Task: estimate the GGA-PBEsol result for PdIrMg4Ge2 (space group P-6m2).
Answer: bulk elastic modulus 97 GPa

Q: What does EAM (force field) give for PtPd4AgAu3 (space group Imm2)?
A: The bulk elastic modulus is 170 GPa.